Relaxed structures from a DFT study of an O vacancy holding one H in amorphous In-Hf oxide (In:Hf = 5:1)

They can include metastable forms and reference structures, such as a clean host or a free molecule. Learned potentials proposed many of the starting structures, and made any amorphous part.

A periodic cell (HHf10In50O94, charge +1), relaxed in r2SCAN:
155
Lattice="12.7366 0 0 0 12.7366 0 0 0 12.7366" pbc="T T T"
O 5.916 4.24 0.157
O 4.78 11.05 0.171
O 1.799 1.932 0.251
In 4.646 8.47 0.429
In 9.976 3.973 0.518
O 0.525 11.436 0.513
In 7.116 5.993 0.62
In 3.489 4.981 0.849
O 11.353 6.046 0.838
In 8.474 9.196 0.847
O 2.83 9.344 0.845
O 4.981 6.522 0.942
O 8.951 7.154 0.85
O 10.075 11.765 0.927
In 6.791 2.701 1.142
O 5.124 1.183 1.23
O 1.307 4.603 1.295
Hf 6.021 12.141 1.42
In 0.197 2.754 1.477
In 1.323 7.999 1.451
O 8.275 4.37 1.651
O 7.651 0.799 1.82
In 3.132 1.467 1.927
O 2.82 12.056 1.939
O 10.932 2.843 2.047
O 7.601 10.717 2.105
O 10.117 9.172 2.252
O 3.586 3.517 2.365
O 2.834 6.653 2.506
O 0.935 1.151 2.632
In 10.631 7.127 2.614
O 5.022 8.953 2.63
In 0.691 11.8 2.561
Hf 9.593 11.093 2.827
O 6.901 6.286 2.873
In 3.41 10.276 2.918
O 0.072 7.205 3.031
O 1.325 9.725 2.98
In 4.935 6.902 3.246
O 6.586 3.155 3.305
In 1.371 5.392 3.346
O 5.332 11.627 3.297
O 11.621 11.029 3.475
O 0.36 3.554 3.686
Hf 7.955 4.802 3.746
In 7.952 1.414 3.825
O 9.909 5.545 3.779
O 9.581 0.07 3.917
In 6.478 9.933 4.041
In 11.017 3.323 4.107
O 3.466 1.474 4.223
In 4.682 3.255 4.151
In 12.606 9.12 4.307
O 9.004 3.049 4.448
O 8.498 10.249 4.437
In 1.223 1.751 4.618
O 4.604 5.331 4.586
O 10.899 8.088 4.805
O 0.807 12.373 4.929
O 3.305 10.655 4.992
O 5.718 8.152 5.101
In 11.331 12.485 5.082
In 4.675 12.54 5.194
O 6.492 0.964 5.254
O 1.961 5.033 5.313
O 11.809 1.697 5.504
O 8.594 7.463 5.543
O 7.472 5.063 5.733
O 11.229 4.409 5.949
In 10.264 6.267 5.898
Hf 9.439 9.278 5.878
O 5.763 10.836 6.037
O 0.556 9.551 6.245
O 10.759 10.852 6.187
In 4.277 9.213 6.301
O 4.731 3.37 6.411
Hf 3.686 5.552 6.367
O 3.098 7.45 6.353
In 1.889 11.412 6.449
O 1.429 2.403 6.627
In 6.889 7.076 6.558
In 0.582 4.516 6.791
O 3.414 0.193 6.895
In 7.692 0.654 6.934
H 8.912 12.202 6.905
In 6.58 4.038 7.311
O 0.068 6.492 7.281
O 8.012 9.56 7.301
In 3.325 2.237 7.422
O 5.416 5.893 7.47
In 1.471 8.07 7.539
O 8.114 2.585 7.573
In 10.099 3.4 7.6
O 10.384 8.343 7.57
In 12.647 1.409 7.689
O 2.735 9.933 7.723
In 11.869 10.146 7.806
O 2.571 4.666 7.899
O 9.846 5.556 8.034
In 6.356 10.71 8.094
O 0.429 12.019 8.064
O 10.661 1.213 8.17
O 12.169 3.492 8.246
O 5.229 8.848 8.249
O 6.285 0.072 8.337
O 7.643 7.17 8.654
In 11.464 6.898 8.806
O 10.178 10.505 9.023
O 12.717 8.73 9.071
Hf 8.908 8.944 9.056
O 7.093 4.199 9.446
O 3.608 2.18 9.464
O 2.366 7.542 9.472
In 10.352 12.448 9.523
In 3.543 9.529 9.581
In 5.8 7.23 9.731
O 9.774 3.532 9.787
In 4.872 0.532 9.87
O 0.571 1.56 9.93
In 2.583 5.465 9.868
Hf 8.639 5.584 9.929
O 7.439 10.018 9.906
O 4.904 11.198 9.964
O 9.784 7.41 10.12
In 8.082 2.332 10.239
O 4.564 5.668 10.165
In 0.987 12.133 10.165
In 11.865 3.204 10.271
O 8.864 0.458 10.614
O 1.119 4.152 10.645
O 6.087 1.942 10.806
O 12.162 6.556 10.808
O 1.913 10.246 10.812
In 5.412 3.95 10.909
O 11.815 11.842 10.863
In 0.934 8.256 10.966
O 4.812 8.704 11.025
O 2.775 0.182 11.092
Hf 2.218 2.318 11.107
O 7.17 6.329 11.177
Hf 6.197 10.434 11.425
O 9.642 5.385 11.658
O 3.434 3.824 11.757
O 9.876 9.286 12.007
Hf 10.502 7.272 12.106
O 11.854 3.445 12.311
O 1.862 6.819 12.35
O 8.541 2.463 12.433
In 0.3 5.341 12.366
O 7.158 11.889 12.4
In 11.505 10.579 12.534
In 2.608 11.306 12.649
In 8.848 0.395 12.719
O 12.394 8.581 12.675
O 6.672 8.934 12.69

A periodic cell (HHf10In50O94, charge +1), relaxed in HSE06:
155
Lattice="12.7366 0 0 0 12.7366 0 0 0 12.7366" pbc="T T T"
In 8.841 0.371 0.001
O 5.985 4.221 0.125
O 4.773 11.055 0.179
O 1.808 1.967 0.266
In 4.647 8.462 0.437
In 9.985 3.98 0.519
O 0.523 11.422 0.524
In 7.114 5.978 0.613
In 3.448 4.982 0.849
O 11.339 6.066 0.838
O 8.918 7.156 0.828
In 8.462 9.188 0.842
O 4.959 6.502 0.91
O 2.84 9.337 0.86
O 10.078 11.757 0.935
O 5.128 1.173 1.244
In 6.79 2.692 1.16
O 1.289 4.623 1.301
In 1.32 8.006 1.45
Hf 6.022 12.131 1.428
In 0.218 2.765 1.485
O 8.287 4.369 1.644
O 7.645 0.795 1.83
In 3.137 1.457 1.924
O 2.816 12.044 1.946
O 10.971 2.888 2.045
O 7.611 10.713 2.098
O 3.606 3.505 2.329
O 10.098 9.149 2.257
O 2.826 6.639 2.503
O 0.935 1.143 2.632
In 10.644 7.132 2.615
O 5.01 8.932 2.647
In 0.693 11.794 2.557
Hf 9.59 11.069 2.831
O 6.868 6.253 2.852
In 3.405 10.266 2.925
O 0.074 7.213 3.026
O 1.323 9.721 2.989
In 4.923 6.882 3.232
O 6.58 3.14 3.308
O 5.333 11.601 3.304
In 1.354 5.406 3.354
O 11.627 11.02 3.471
O 0.381 3.549 3.7
Hf 7.962 4.788 3.72
In 7.962 1.397 3.829
O 9.895 5.578 3.777
O 9.577 0.043 3.923
In 4.673 3.259 4.125
In 11.04 3.301 4.116
In 6.468 9.917 4.061
O 3.472 1.483 4.207
In 12.61 9.124 4.32
O 9.022 3.044 4.372
O 8.488 10.212 4.431
In 1.227 1.732 4.616
O 4.568 5.32 4.569
O 10.915 8.085 4.828
O 0.809 12.366 4.938
O 3.307 10.631 4.995
O 5.716 8.145 5.115
In 11.336 12.472 5.069
O 6.52 0.918 5.247
In 4.689 12.526 5.186
O 1.927 5.077 5.322
O 11.812 1.677 5.486
O 8.603 7.471 5.586
O 7.484 5.064 5.707
O 11.218 4.408 5.948
In 10.238 6.247 5.88
Hf 9.454 9.281 5.889
O 5.751 10.816 6.038
O 10.776 10.854 6.187
In 4.273 9.202 6.311
O 0.557 9.546 6.255
O 4.732 3.353 6.402
Hf 3.677 5.543 6.362
O 3.103 7.444 6.393
In 1.897 11.402 6.444
In 6.888 7.056 6.545
O 1.426 2.393 6.622
O 3.415 0.193 6.847
In 0.576 4.521 6.797
In 7.701 0.667 6.942
H 8.935 12.229 6.93
In 6.591 4.035 7.28
O 0.092 6.479 7.341
O 8.03 9.598 7.308
In 3.326 2.221 7.399
O 5.428 5.866 7.427
O 8.136 2.614 7.478
In 10.103 3.408 7.624
In 1.47 8.073 7.555
O 10.385 8.367 7.59
In 12.652 1.408 7.693
O 2.734 9.932 7.727
In 11.873 10.159 7.815
O 2.572 4.652 7.89
O 9.854 5.564 8.039
In 6.359 10.702 8.084
O 0.447 12.028 8.076
O 10.682 1.212 8.192
O 12.172 3.487 8.24
O 6.29 0.053 8.317
O 5.216 8.867 8.268
O 7.623 7.189 8.649
In 11.454 6.92 8.808
O 10.182 10.526 9.029
O 12.716 8.742 9.071
Hf 8.905 8.966 9.056
O 3.582 2.115 9.439
O 7.121 4.188 9.427
O 2.352 7.543 9.491
In 10.352 12.459 9.54
In 3.533 9.548 9.587
In 5.797 7.255 9.746
In 4.912 0.548 9.843
O 9.789 3.523 9.793
In 2.586 5.469 9.839
O 0.57 1.576 9.944
Hf 8.629 5.601 9.919
O 7.423 10.024 9.909
O 4.887 11.229 9.977
O 4.568 5.667 10.107
O 9.766 7.423 10.12
In 0.98 12.142 10.181
In 8.108 2.361 10.323
In 11.888 3.213 10.267
O 8.884 0.48 10.639
O 1.141 4.17 10.649
O 6.091 1.976 10.764
O 12.142 6.568 10.808
O 1.91 10.244 10.816
In 5.433 3.988 10.902
O 11.815 11.846 10.87
In 0.92 8.259 10.967
O 4.801 8.718 11.027
O 2.724 0.179 11.134
Hf 2.228 2.316 11.111
O 7.147 6.326 11.164
Hf 6.175 10.446 11.425
O 3.462 3.827 11.748
O 9.621 5.387 11.653
O 9.873 9.292 12.025
Hf 10.485 7.275 12.105
O 11.856 3.475 12.298
In 0.285 5.356 12.364
O 1.824 6.836 12.369
O 7.141 11.901 12.399
O 8.561 2.441 12.473
In 11.506 10.582 12.534
O 12.391 8.599 12.667
O 6.654 8.955 12.698
In 2.6 11.295 12.658

A periodic cell (HHf10In50O94, net moment 1 μB), relaxed in r2SCAN:
155
Lattice="12.7366 0 0 0 12.7366 0 0 0 12.7366" pbc="T T T"
O 12.519 8.568 0.009
O 4.884 11.188 0.08
In 9.075 0.527 0.262
O 1.8 1.916 0.293
O 5.815 4.255 0.327
In 4.767 8.541 0.352
O 0.567 11.487 0.523
In 9.969 3.98 0.588
In 7.102 5.955 0.681
In 3.463 5.023 0.841
O 8.889 7.139 0.816
O 2.921 9.349 0.812
O 11.304 5.997 0.861
O 5.004 6.604 0.928
In 8.527 9.195 0.856
O 10.187 11.711 1.033
In 6.752 2.704 1.265
O 1.238 4.609 1.298
O 5.162 1.176 1.357
In 1.388 7.957 1.423
Hf 6.14 12.172 1.42
In 0.197 2.72 1.503
O 8.272 4.369 1.718
O 7.712 0.805 1.956
In 3.131 1.469 1.952
O 2.857 12.04 1.953
O 10.911 2.73 2.053
O 7.674 10.731 2.099
O 10.137 9.091 2.29
O 3.508 3.549 2.382
O 2.828 6.621 2.447
O 5.098 8.953 2.597
In 0.726 11.784 2.593
O 0.956 1.129 2.684
In 10.686 7.07 2.667
O 6.91 6.251 2.92
O 1.359 9.682 2.935
In 3.445 10.234 2.87
Hf 9.648 11.021 2.903
O 0.115 7.171 3.04
In 4.951 6.913 3.222
O 5.385 11.598 3.253
O 6.571 3.125 3.416
In 1.402 5.339 3.372
O 11.666 10.953 3.523
O 0.36 3.501 3.68
Hf 7.979 4.779 3.829
O 9.978 5.487 3.834
In 7.961 1.359 4.016
In 6.493 9.894 4.044
O 9.588 12.718 4.018
In 4.624 3.339 4.146
In 11.046 3.273 4.129
O 3.478 1.47 4.221
In 12.679 9.059 4.306
O 9.037 3.032 4.389
O 8.511 10.107 4.438
O 4.467 5.417 4.549
In 1.243 1.735 4.69
O 10.96 8.035 4.828
O 3.313 10.572 4.933
O 0.828 12.324 4.908
O 5.753 8.108 5.104
In 11.369 12.415 5.145
In 4.646 12.484 5.102
O 6.519 0.776 5.371
O 1.864 4.986 5.373
O 11.847 1.631 5.557
O 8.692 7.277 5.633
O 7.291 4.935 5.742
Hf 9.478 9.153 5.875
O 11.264 4.286 6.013
In 10.474 6.215 5.976
O 5.734 10.782 6.006
O 10.698 10.807 6.234
O 4.521 3.483 6.324
O 3.018 7.463 6.29
In 4.266 9.148 6.279
O 0.516 9.524 6.27
Hf 3.605 5.542 6.398
In 1.875 11.328 6.421
In 6.892 6.922 6.53
O 1.496 2.345 6.739
O 3.408 0.033 6.799
In 0.566 4.438 6.968
O 8.155 2.575 7.22
O 12.638 6.473 7.211
O 7.987 9.391 7.235
In 7.247 0.719 7.355
In 3.506 2.021 7.405
In 6.42 3.841 7.372
O 5.347 5.87 7.512
In 10.057 3.319 7.617
In 1.43 8.016 7.554
O 10.398 8.331 7.629
O 2.736 9.892 7.704
In 12.642 1.369 7.757
In 11.831 10.171 7.889
O 2.416 4.947 7.984
In 6.439 10.639 7.993
O 9.87 5.503 8.102
O 0.467 11.983 8.053
O 5.542 1.631 8.158
O 5.237 8.851 8.231
O 10.647 1.064 8.258
O 12.072 3.37 8.41
O 7.617 7.091 8.664
In 11.441 6.846 8.881
Hf 8.881 8.845 9.018
O 10.022 10.53 8.972
O 12.702 8.695 9.078
H 7.983 0.602 9.333
O 3.268 2.218 9.48
O 7.028 4.088 9.454
O 2.39 7.607 9.482
In 3.599 9.584 9.537
In 5.775 7.219 9.69
O 5.143 11.435 9.737
In 10.316 12.364 9.712
O 9.558 3.454 9.781
O 7.485 10.032 9.85
Hf 8.593 5.471 9.93
In 4.717 0.752 9.999
In 2.547 5.523 10.012
O 0.445 1.433 10.066
O 9.708 7.359 10.162
In 1.034 12.088 10.163
O 4.53 5.736 10.267
In 8.019 2.162 10.433
In 11.458 2.692 10.408
O 1.064 4.164 10.656
O 11.918 11.413 10.702
O 2.017 10.245 10.821
O 12.142 6.617 10.861
In 5.459 4.06 11.023
In 0.962 8.281 10.969
O 4.916 8.855 10.964
O 2.804 0.172 11.114
O 5.993 1.976 11.08
Hf 2.076 2.421 11.12
O 10.021 1.02 11.155
O 7.091 6.178 11.196
Hf 6.307 10.613 11.36
O 9.629 5.323 11.658
O 3.421 3.851 11.778
Hf 10.461 7.216 12.12
O 9.966 9.252 12.057
O 11.807 3.402 12.325
In 0.245 5.273 12.32
O 1.893 6.723 12.267
O 7.361 12.042 12.336
O 8.401 2.488 12.554
O 6.758 9.104 12.614
In 11.594 10.528 12.583
In 2.657 11.341 12.659

A periodic cell (HHf10In50O94, net moment 1 μB), relaxed in HSE06:
155
Lattice="12.7366 0 0 0 12.7366 0 0 0 12.7366" pbc="T T T"
O 12.542 8.598 0.01
O 4.875 11.195 0.085
In 9.05 0.491 0.249
O 1.803 1.932 0.299
O 5.877 4.243 0.294
In 4.766 8.53 0.369
O 0.576 11.478 0.537
In 9.974 3.967 0.573
In 7.101 5.941 0.678
In 3.426 5.023 0.844
O 8.853 7.144 0.794
In 8.517 9.19 0.847
O 2.936 9.347 0.831
O 11.295 6.017 0.857
O 4.989 6.586 0.918
O 10.189 11.705 1.032
In 6.758 2.692 1.262
O 1.216 4.615 1.302
O 5.172 1.165 1.359
In 1.388 7.966 1.422
Hf 6.141 12.158 1.428
In 0.216 2.726 1.511
O 8.291 4.362 1.707
In 3.143 1.459 1.943
O 7.711 0.792 1.959
O 2.862 12.03 1.957
O 10.952 2.784 2.052
O 7.688 10.727 2.088
O 3.536 3.532 2.347
O 10.114 9.068 2.298
O 2.813 6.606 2.443
O 5.086 8.935 2.628
In 0.736 11.779 2.591
O 0.962 1.122 2.683
In 10.697 7.07 2.671
O 6.889 6.218 2.908
O 1.364 9.679 2.949
In 3.444 10.229 2.884
Hf 9.643 11.001 2.897
O 0.111 7.181 3.039
In 4.946 6.894 3.209
O 5.396 11.576 3.268
O 6.571 3.108 3.406
In 1.374 5.355 3.374
O 11.672 10.944 3.514
O 0.377 3.494 3.7
Hf 7.984 4.755 3.804
O 9.963 5.514 3.839
In 7.974 1.339 4.01
O 9.592 12.697 4.014
In 4.625 3.334 4.12
In 11.063 3.261 4.14
In 6.481 9.881 4.077
O 3.49 1.469 4.202
O 9.052 3.013 4.346
In 12.678 9.066 4.311
O 8.498 10.09 4.434
O 4.444 5.404 4.524
In 1.253 1.717 4.685
O 10.97 8.04 4.848
O 3.321 10.56 4.942
O 0.83 12.317 4.912
O 5.752 8.103 5.128
In 11.377 12.403 5.123
In 4.663 12.48 5.105
O 6.553 0.741 5.371
O 1.832 5.035 5.371
O 11.846 1.612 5.551
O 7.309 4.931 5.722
O 8.694 7.299 5.675
Hf 9.483 9.167 5.886
O 11.249 4.298 6.011
In 10.453 6.217 5.968
O 5.722 10.773 6.027
O 10.714 10.818 6.237
O 4.519 3.471 6.298
O 3.025 7.459 6.33
In 4.263 9.141 6.295
O 0.524 9.525 6.27
Hf 3.6 5.532 6.378
In 1.886 11.329 6.42
In 6.889 6.898 6.517
O 1.49 2.343 6.722
O 3.401 0.052 6.764
In 0.56 4.448 6.963
O 8.165 2.594 7.217
O 12.649 6.471 7.251
O 8.009 9.448 7.25
In 7.242 0.75 7.361
In 3.5 2.03 7.395
In 6.422 3.851 7.355
O 5.355 5.837 7.466
In 10.057 3.347 7.638
In 1.423 8.02 7.556
O 10.4 8.346 7.638
In 12.646 1.378 7.749
O 2.735 9.896 7.71
In 11.839 10.174 7.885
O 2.424 4.915 7.963
In 6.425 10.632 8.006
O 5.529 1.642 8.142
O 9.871 5.514 8.109
O 0.477 11.993 8.06
O 10.68 1.087 8.321
O 5.223 8.855 8.255
O 12.076 3.373 8.399
O 7.6 7.111 8.655
In 11.434 6.866 8.884
Hf 8.879 8.862 9.017
O 10.046 10.533 8.989
O 12.705 8.706 9.075
H 7.978 0.624 9.322
O 7.029 4.103 9.444
O 3.254 2.193 9.47
O 2.368 7.6 9.491
In 3.58 9.566 9.543
In 5.786 7.238 9.721
O 5.145 11.455 9.737
In 10.34 12.356 9.723
O 9.556 3.455 9.788
Hf 8.581 5.484 9.924
O 7.476 10.032 9.862
In 4.719 0.764 9.985
In 2.563 5.523 9.964
O 0.451 1.449 10.079
O 4.538 5.73 10.221
O 9.695 7.366 10.158
In 1.043 12.101 10.167
In 8.019 2.171 10.44
In 11.438 2.654 10.396
O 1.11 4.197 10.666
O 11.937 11.438 10.728
O 2.018 10.243 10.822
O 12.124 6.629 10.864
O 5.992 1.99 11.043
In 5.463 4.071 11.015
In 0.948 8.279 10.974
O 4.901 8.858 10.976
O 2.796 0.167 11.123
Hf 2.084 2.433 11.125
O 9.996 0.995 11.157
O 7.083 6.203 11.186
Hf 6.279 10.615 11.361
O 9.603 5.323 11.66
O 3.447 3.849 11.792
Hf 10.436 7.207 12.121
O 9.974 9.249 12.079
O 11.803 3.415 12.289
In 0.238 5.281 12.311
O 1.861 6.743 12.299
O 7.342 12.036 12.34
O 8.408 2.458 12.563
O 6.734 9.122 12.634
In 11.603 10.532 12.588
In 2.654 11.33 12.665

A periodic cell (HHf10In50O94, charge -1), relaxed in r2SCAN:
155
Lattice="12.7366 0 0 0 12.7366 0 0 0 12.7366" pbc="T T T"
O 4.885 11.174 0.085
In 9.097 0.524 0.262
O 1.841 1.971 0.296
In 4.753 8.53 0.28
O 5.684 4.225 0.501
O 0.548 11.529 0.467
In 9.978 3.972 0.557
In 7.099 5.911 0.773
O 8.879 7.124 0.77
In 8.51 9.179 0.83
O 2.916 9.35 0.779
In 3.505 4.981 0.878
O 11.335 6.027 0.881
O 5.025 6.624 0.933
O 10.17 11.662 1.045
In 6.758 2.675 1.254
O 1.24 4.626 1.288
O 5.15 1.164 1.363
In 1.388 7.946 1.403
Hf 6.139 12.162 1.395
In 0.197 2.732 1.486
O 8.291 4.325 1.731
O 7.721 0.803 1.943
O 2.823 12.043 1.938
In 3.12 1.466 1.965
O 10.908 2.738 2.047
O 7.662 10.7 2.107
O 10.117 9.044 2.287
O 2.842 6.611 2.433
O 3.425 3.55 2.462
O 5.087 8.946 2.57
In 0.699 11.777 2.556
O 0.923 1.123 2.666
In 10.717 7.049 2.692
In 3.444 10.234 2.834
O 1.347 9.683 2.896
Hf 9.651 10.971 2.906
O 6.927 6.229 2.965
O 0.144 7.168 3.054
In 4.952 6.919 3.219
O 5.354 11.589 3.193
O 6.575 3.136 3.412
In 1.436 5.311 3.363
O 11.662 10.924 3.527
O 0.358 3.489 3.683
O 10.003 5.444 3.834
Hf 7.99 4.744 3.855
In 7.946 1.334 4.013
In 6.501 9.872 3.99
O 9.567 12.68 4.02
In 11.043 3.273 4.127
O 3.455 1.461 4.227
In 4.637 3.319 4.166
In 12.717 9.045 4.317
O 9.035 2.999 4.408
O 8.529 10.044 4.443
O 4.46 5.408 4.538
In 1.223 1.726 4.685
O 10.988 8.013 4.838
O 3.264 10.582 4.898
O 0.809 12.326 4.887
O 5.756 8.071 5.065
In 11.356 12.386 5.147
In 4.632 12.462 5.053
O 6.421 0.875 5.313
O 1.843 5.011 5.383
O 11.823 1.599 5.601
O 8.742 7.202 5.63
O 7.263 4.883 5.779
O 5.745 10.743 5.849
Hf 9.51 9.111 5.886
O 11.277 4.244 6.027
In 10.535 6.183 6.002
O 2.98 7.506 6.232
In 4.271 9.174 6.225
O 4.522 3.526 6.349
O 0.487 9.547 6.281
O 10.684 10.793 6.262
Hf 3.589 5.584 6.375
In 1.854 11.342 6.409
In 6.922 6.91 6.488
O 1.503 2.348 6.732
O 3.427 0.023 6.786
In 0.581 4.44 7.004
O 12.618 6.474 7.209
O 7.95 9.234 7.202
In 7.215 0.591 7.289
O 8.201 2.434 7.258
In 3.524 2.011 7.387
In 6.455 3.693 7.358
O 5.277 6.087 7.496
In 1.429 8.05 7.556
In 10.066 3.295 7.658
O 10.393 8.334 7.669
O 2.718 9.914 7.68
In 12.648 1.379 7.774
In 6.591 10.747 7.848
O 2.437 4.992 7.99
In 11.798 10.226 7.976
O 0.474 12.01 8.047
O 9.878 5.485 8.112
O 5.584 1.673 8.156
O 5.242 9.047 8.157
O 10.693 1.118 8.443
O 12.086 3.38 8.435
O 7.562 7.059 8.781
In 11.435 6.846 8.898
O 9.919 10.56 8.946
Hf 8.836 8.811 9.027
O 12.703 8.703 9.072
O 7.023 4.087 9.365
In 5.574 7.306 9.382
O 3.249 2.222 9.451
O 2.421 7.636 9.455
In 3.631 9.795 9.503
H 8.169 0.536 9.728
O 9.538 3.431 9.822
O 7.46 10.022 9.823
O 5.094 11.509 9.818
In 10.177 12.368 9.797
In 4.718 0.818 10.023
Hf 8.601 5.441 9.981
In 2.583 5.559 10.034
O 0.49 1.462 10.079
O 9.679 7.349 10.189
In 0.995 12.131 10.194
O 4.564 5.854 10.319
In 7.911 2.212 10.385
In 11.433 2.602 10.435
O 1.087 4.2 10.638
O 11.897 11.307 10.577
O 2.013 10.291 10.804
O 12.166 6.658 10.855
In 0.996 8.313 10.948
O 4.897 8.892 10.893
O 2.794 0.208 11.133
O 5.931 2.091 11.119
Hf 2.098 2.465 11.113
In 5.538 4.215 11.11
Hf 6.303 10.621 11.317
O 10.343 0.925 11.372
O 7.139 5.751 11.373
O 9.778 5.32 11.633
O 3.437 3.936 11.734
O 9.955 9.266 12.041
Hf 10.499 7.235 12.136
O 11.847 3.41 12.325
In 0.254 5.284 12.297
O 1.888 6.76 12.251
O 7.371 12.032 12.332
O 8.397 2.473 12.504
In 11.583 10.549 12.53
O 6.747 9.09 12.573
In 2.667 11.361 12.642
O 12.516 8.592 12.727

A periodic cell (HHf10In50O94, charge -1), relaxed in HSE06:
155
Lattice="12.7366 0 0 0 12.7366 0 0 0 12.7366" pbc="T T T"
O 4.875 11.178 0.087
In 9.066 0.492 0.251
O 1.845 1.986 0.306
In 4.753 8.528 0.279
In 9.978 3.963 0.546
O 5.687 4.215 0.505
O 0.555 11.514 0.496
O 8.834 7.126 0.734
In 7.091 5.893 0.772
In 8.499 9.169 0.822
O 2.93 9.348 0.793
In 3.506 4.967 0.883
O 11.326 6.047 0.886
O 5.024 6.624 0.922
O 10.166 11.66 1.046
In 6.751 2.666 1.259
O 1.225 4.629 1.292
O 5.15 1.155 1.36
In 1.397 7.95 1.399
Hf 6.133 12.152 1.398
In 0.212 2.741 1.494
O 8.295 4.32 1.721
O 7.713 0.794 1.947
O 2.829 12.037 1.943
In 3.127 1.459 1.966
O 10.943 2.794 2.049
O 7.669 10.688 2.102
O 10.099 9.015 2.29
O 3.439 3.535 2.448
O 2.842 6.59 2.423
O 5.077 8.938 2.592
In 0.714 11.774 2.564
O 0.931 1.12 2.669
In 10.741 7.047 2.707
In 3.446 10.233 2.846
O 1.358 9.68 2.913
Hf 9.649 10.946 2.9
O 6.908 6.2 2.963
O 0.154 7.177 3.053
In 4.95 6.911 3.208
O 5.358 11.577 3.202
O 6.568 3.12 3.411
In 1.427 5.319 3.361
O 11.669 10.915 3.518
O 0.371 3.486 3.704
Hf 7.993 4.719 3.832
O 9.993 5.461 3.84
In 7.96 1.314 4.008
In 6.494 9.866 4
O 9.567 12.654 4.018
In 11.054 3.281 4.132
O 3.467 1.467 4.221
In 4.634 3.325 4.155
In 12.723 9.048 4.322
O 9.048 2.981 4.363
O 8.522 10.019 4.437
O 4.445 5.408 4.528
In 1.227 1.713 4.683
O 11.002 8.008 4.853
O 3.273 10.577 4.908
O 0.811 12.319 4.893
O 5.754 8.07 5.069
In 11.36 12.376 5.128
In 4.648 12.461 5.055
O 6.454 0.841 5.31
O 1.821 5.052 5.381
O 11.825 1.578 5.597
O 8.748 7.206 5.671
O 7.261 4.866 5.765
O 5.743 10.735 5.848
Hf 9.514 9.111 5.891
O 11.264 4.25 6.027
In 10.532 6.185 6.015
In 4.271 9.172 6.234
O 4.529 3.529 6.344
O 2.979 7.514 6.259
O 0.498 9.544 6.28
O 10.696 10.793 6.254
Hf 3.582 5.587 6.366
In 6.912 6.881 6.449
In 1.866 11.344 6.411
O 1.5 2.346 6.72
O 3.423 0.042 6.758
In 0.578 4.447 7
O 8.224 2.427 7.234
O 12.618 6.471 7.239
O 7.973 9.269 7.212
In 7.215 0.599 7.299
In 6.474 3.668 7.344
In 3.519 2.021 7.378
O 5.268 6.126 7.468
In 1.428 8.055 7.568
In 10.067 3.311 7.677
O 10.394 8.341 7.676
O 2.717 9.921 7.691
In 12.646 1.382 7.762
In 6.603 10.754 7.835
O 2.44 4.972 7.975
In 11.806 10.216 7.953
O 5.578 1.683 8.136
O 9.886 5.489 8.119
O 0.475 12.016 8.054
O 5.236 9.078 8.163
O 12.091 3.373 8.42
O 10.714 1.124 8.477
O 7.549 7.079 8.796
In 11.431 6.862 8.908
Hf 8.833 8.824 9.03
O 9.955 10.559 8.961
O 12.704 8.715 9.071
O 7.037 4.092 9.333
In 5.557 7.316 9.347
O 3.238 2.198 9.443
O 2.393 7.616 9.463
In 3.632 9.823 9.509
H 8.126 0.57 9.702
O 9.543 3.434 9.826
O 7.467 10.048 9.826
O 5.072 11.533 9.837
In 10.219 12.357 9.802
In 4.725 0.837 10.014
Hf 8.591 5.447 9.978
In 2.591 5.554 10.006
O 0.487 1.472 10.094
O 9.67 7.353 10.189
In 1 12.141 10.196
O 4.57 5.844 10.273
In 7.923 2.22 10.402
In 11.423 2.582 10.432
O 1.114 4.219 10.648
O 11.914 11.342 10.629
O 2.016 10.293 10.804
O 12.152 6.665 10.861
O 4.889 8.895 10.885
In 0.989 8.312 10.952
O 2.776 0.207 11.146
O 5.929 2.118 11.087
Hf 2.1 2.468 11.119
In 5.538 4.225 11.111
Hf 6.283 10.624 11.31
O 10.285 0.925 11.357
O 7.135 5.706 11.379
O 9.766 5.318 11.637
O 3.448 3.94 11.738
Hf 10.479 7.226 12.142
O 9.964 9.264 12.066
O 11.843 3.417 12.305
In 0.252 5.29 12.296
O 1.859 6.778 12.272
O 7.35 12.033 12.335
O 8.389 2.453 12.521
O 6.728 9.111 12.58
In 11.593 10.544 12.55
In 2.66 11.354 12.65
O 12.54 8.615 12.728
